Calculated properties

a-InGaO (In:Ga = 1:5), O atom (bonded to 1 In and 2 Ga; 2.94 Å from the defect) at an O vacancy with one H 2.2 Å away (charge -1; as H on metal; the missing O was bonded to 3 Ga; the metals nearest to the vacant site are Ga at 1.5 Å, Ga at 1.6 Å, Ga at 2.2 Å, In at 3.2 Å and Ga at 3.4 Å) by HSE06 on r2SCAN geometries (remark: such values missed their lab check; a learned potential made the glass; metals trap two of the electrons, and in HSE06 such forms are almost never as stable as charge +1; the sign means little, as η is near 1) -> quadrupole coupling C_Q of ¹⁷O 5.59 MHz
amorphous indium gallium zinc oxide with an atomic ratio of In:Ga:Zn = 2:1:3, O atom (bonded to 4 Zn at 1.92 to 1.98 Å), defect-free, quenched sample 7 by LAK on r2SCAN geometries (remark: such values missed their lab check; a learned potential made the glass; the sign means little, as η is near 1) -> quadrupole coupling C_Q of ¹⁷O -1.58 MHz